When RuO$_4$ on clean anatase TiO$_2$(101) (coverage 0.86 per nm², intact) is calculated with HSE06-D3//r2SCAN+rVV10 (remark: not checked against measurements), the adsorption energy (negative if bound) is -0.81 eV.
When Ge$_{Hf}$ in ordered Hf$_{0.5}$Zr$_{0.5}$O$_2$ (Cmmm) is calculated with DD-RSH-CAM, the lowest stable charge is -2 e.
We ran RPBE on rescaled r2SCAN geometries on a free-standing (111) nanofilm (thickness 0.48 nm) of gold (Fm$\bar{3}$m) (2 atomic layers) (remark: this method missed its lab check on elements' work functions) and found that its work function is 5.26 eV.
When SiH2I2 adsorbed on Si-terminated PtSi(011) (axes b < a < c) precovered with 3.8 CH2CHCH2 per nm² (1.58 nm² cell) is calculated with rev-vdW-DF2, the net Bader charge on the adsorbate is 0.02 e, the work function change on adsorption is -0.04 eV and the highest harmonic wavenumber of the adsorbate is 2183 cm-1.
We ran PBEsol on r2SCAN geometries on an added Ti atom in a-MoN (relaxed from the largest voids, mean over sites) (remark: not checked against measurements; a learned potential made the glass) and found that its solution energy (against bulk Ti) is -2.47 eV.
When fluorine displaced off-center from the aluminum lattice site in zirconium trialuminide (I4/mmm) (the 4d Al site, D023 structure) is calculated with LAK + defect scattering theory (remark: not checked against measurements), the residual resistivity in the dilute limit (averaged over directions) is 44.5 μΩ cm per at.%.
We ran HSE06-D3//r2SCAN+rVV10 on TiCl4 adsorbed on Ge(111), with one H on each top Ge atom (coverage 0.80 per nm², intact) (remark: not checked against measurements; the gap nearly closes, so it's sensitive to the cell and method) and found that its adsorption energy (negative if bound) is -0.51 eV.
When As$_{O}$ in α-quartz germanium dioxide is calculated with r2SCAN with HSE06 band edges (remark: such peaks were too low in GaN; this method missed its lab check on levels), the emission peak if radiative (hole capture at charge -1) is 3.21 eV.
We ran rev-vdW-DF2//r2SCAN+rVV10 on 1,3-dimethylimidazol-2-ylidene adsorbed on clean Ru(0001) (1.01 nm² cell) (remark: this method missed its lab check on desorption) and found that its molecular adsorption energy (negative if bound) is -2.76 eV.
When the reaction OH* + toluidine → C7H8N* + H2O (toluidine = p-toluidine) on amorphous HfO$_2$ with 6.7 OH/nm² (1.19 nm² cell, gas at 10 Pa) is calculated with transition-state theory on rev-vdW-DF2//r2SCAN+rVV10 (remark: this method missed its lab check on sticking probabilities; one patch of a glass that a learned potential made; with estimated vibrations), the Arrhenius activation energy of the reaction from the adsorbed state (250 °C) is 0.93 eV, the log10 of the rate constant of the reaction from the adsorbed state in s⁻¹ (250 °C) is 3.8 and the log10 of the reaction probability per collision (250 °C) is -8.2.
We ran r2SCAN+rVV10 on α-quartz SiO2(0001) with 9.7 geminal silanols per nm², after adsorbing 1.4 HF per nm² (1.44 nm² cell) and found that its shift of the vacuum level from the unmodified surface (against the potential deep in the slab) is -0.34 eV.
When a C atom (bonded to H and 2 C, and to Ru of the surface; one of 3 alike) of intact adsorbed pyridine on bare RuAl (110) substrate (coverage 1.00 per nm²) is calculated with r2SCAN ΔSCF on r2SCAN+rVV10 geometries (remark: not checked against measurements), the core-level C 1s binding-energy shift (relative to C bonded to H and 2 C in gaseous pyridine, 1.39 and 1.39 Å from its heavy neighbours, after adding the adsorbate-free surface's work function) is -2.11 eV, the initial-state part of the C 1s shift (relative to C bonded to H and 2 C in gaseous pyridine, 1.39 and 1.39 Å from its heavy neighbours, after adding the adsorbate-free surface's work function) is 0.86 eV and the final-state (screening) part of the C 1s shift (relative to C bonded to H and 2 C in gaseous pyridine, 1.39 and 1.39 Å from its heavy neighbours, after adding the adsorbate-free surface's work function) is -2.97 eV.
When [HfCl$_4$(OH)$_2$]2− in water (octahedral, singlet) is calculated with B3LYP-D4/C-PCM with no outer waters, the highest harmonic wavenumber is 3840 cm-1.
We ran r2SCAN meta-GGA on the Σ77 (645)[11-2] symmetric tilt grain boundary in fcc Al (remark: not checked against measurements) and found that its work of separation is 1.46 J/m².
When a nearest-neighbor Si$_{Ga}$–Vac$_{In}$ pair in IGZO (P2/m) (with its cations ordered, in its lowest form at each charge) is calculated with DD-r2SCAN (remark: not checked against measurements), the relaxation volume (charge -2, Fermi level at the valence band top) is -2.8 Å³, the relaxation volume (charge -2, Fermi level at the conduction band bottom) is -10.2 Å³, the slope of the formation energy with tensile biaxial strain in the (001) plane (charge -2, Fermi level at the valence band top) is 107 meV/% and the slope of the formation energy with tensile strain under uniaxial stress along [100] (charge -2, Fermi level at the valence band top) is 26 meV/%.
We ran B2GP-PLYP-D3(BJ)//ωB97X-D3(BJ) on the gas-phase reaction e + WO$_2$Br$_2$ → WO$_2$Br + Br⁺ + 2e (remark: not checked against measurements) and found that its thermochemical threshold energy at 0 K is 15.83 eV.
We ran ωB97X-D3(BJ) on the transition state of the gas-phase reaction Hf(CH3)2Cp2 + Si(OH)(CH3)(OSiH3)2 → Hf(OSi(CH3)(OSiH3)2)(CH3)Cp2 + CH4 (singlet path; second reactant: a molecular model of a silanol beside a methyl; surface modeled: a low-k organosilicate) and found that its H-C distance (forming bond) is 1.57 Å and its H-C Mayer bond order (forming bond) is 0.29.
When gaseous GeMe3(CH2Ph) (name: (benzyl)trimethylgermane) is calculated with ωB97M-V without VV10//ωB97X-D3(BJ) (remark: not checked against measurements), the mean static electronic polarizability is 22.4 Å³.
When Hf$_{0.5}$Zr$_{0.5}$O$_2$ (Pbcn, SG 60) with scandium at 6.25% of cation sites, charge neutrality being kept by oxygen vacancies at 1.56% of oxygen sites (stress-free, one quasi-random Hf15Zr15Sc2O63 cell) is calculated with DFT (PBEsol) (remark: not checked against measurements), the energy relative to the polar Pca21 phase is 100.3 meV per formula unit.
We ran ωB97M-V/SMD//B3LYP-D4 on the cleavage of the Ge–S bond by HCl in water for the GeH$_2$(OH)-SGeH$_3$ cluster model of GeS$_2$ (3 further explicit waters, etchant at 1 mol/L, its parts already together, direct path with no adduct) (remark: this method missed its lab check) and found that its electronic energy of the reactant complex relative to the separated reactants is -42.3 kJ/mol, its electronic energy of the transition state relative to the separated reactants (Ge-Cl forms, Ge-S breaks and H transfer) is 25.1 kJ/mol and its electronic energy of the product complex relative to the separated reactants is -22.6 kJ/mol.
We ran transition-state theory on ωB97M-V//r2SCAN+rVV10 on the reaction O-H* + Ru(EtCp)2 → O-Ru(EtCp)* + EtCpH (Ru(EtCp)2 = bis(ethylcyclopentadienyl)ruthenium) at a full inhibitor layer of bis(dimethylamino)dimethylsilane (bound by SiMe2(NMe2)2 + H* → SiC4H12N* + C2H7N; 3.1 per nm²), less one molecule per cell, on amorphous Ta$_2$O$_5$ with 4.7 OH/nm² (1.27 nm² cell, gas at 10 Pa) (remark: not checked against measurements; no saddle was found; one patch of a glass that a learned potential made; the products lie above the transition state; the slab has a lower form; with estimated vibrations) and found that its log10 of the reaction probability per collision (250 °C) is -18.5.
We ran LAK on r2SCAN geometries on an O atom (bonded to 3 In and 1 Zn; 3.77 Å from the defect) at interstitial H (charge -1; as a hydroxyl; nearest metals Zn at 2.3 Å, In at 2.5 Å, In at 2.6 Å, In at 2.8 Å and In at 2.8 Å) in amorphous In-Zn oxide (In:Zn = 1:1) (remark: such values missed their lab check; a learned potential made the glass; metals trap two of the electrons, and in HSE06 such forms are almost never as stable as charge +1; includes a lasting rearrangement of the glass; the sign means little, as η is near 1) and found that its quadrupole coupling C_Q of ¹⁷O is 1.26 MHz.
When α-Rh$_2$As is calculated with RPBE, the lattice constant a is 5.7729 Å. In experiments on Rh2As (Fm-3m), a = 5.674 Å (α, anti-CaF2 type (C1)).
When Al(CH$_3$) adlayer on the Al/Sc-terminated Al$_3$Sc(111) surface (1.16 nm² cell) is calculated with rev-vdW-DF2 (remark: not checked against measurements), the mean formation energy per adsorbate (0.9 per nm², against Al(s), CH4(g) and H2(g)) is 0.07 eV, the mean formation energy per adsorbate (3.4 per nm², against Al(s), CH4(g) and H2(g)) is 0.06 eV, the mean formation energy per adsorbate (5.2 per nm², against Al(s), CH4(g) and H2(g)) is 0.09 eV, the mean formation energy per adsorbate (6.9 per nm², against Al(s), CH4(g) and H2(g)) is 0.09 eV, the mean formation energy per adsorbate (8.6 per nm², against Al(s), CH4(g) and H2(g)) is 0.22 eV and the mean formation energy per adsorbate (10.3 per nm², against Al(s), CH4(g) and H2(g)) is 0.36 eV.